Simulation summary

We ran r2SCAN+rVV10 on hexagonal CrVSe4 (P-6m2) and found that its mean Bader charge on chromium atoms is 1.14 e, its mean Bader charge on vanadium atoms is 1.36 e and its mean Bader charge on selenium atoms is -0.62 e.
When monoclinic Ba4YNp3O12 (C2/m) is calculated with r2SCAN+U, the 5p orbital population per Ba atom (occupied states) is 5.9, the barycentre of the filled part of the Ba 5p band referenced to the valence band edge E_v is -12.68 eV, the 4d orbital population per Y atom (occupied states) is 1.2, the barycentre of the filled part of the Y 4d band referenced to the valence band edge E_v is -3.58 eV, the 6d orbital population per Np atom (occupied states) is 1.5 and the barycentre of the filled part of the Np 6d band referenced to the valence band edge E_v is -4.15 eV.
When tetragonal Cs2Hg2GeI4 (I4/mmm) is calculated with r2SCAN+rVV10, the mean Bader charge on cesium atoms is 0.80 e, the mean Bader charge on mercury atoms is 0.05 e, the mean Bader charge on germanium atoms is 0.66 e and the mean Bader charge on iodine atoms is -0.59 e.
When tetragonal Cu2NiAsS4 (I-42m) is calculated with DFT (r2SCAN), the shortest Ni–S bond length is 2.23 Å, the shortest Cu–S bond length is 2.28 Å and the shortest As–S bond length is 2.30 Å.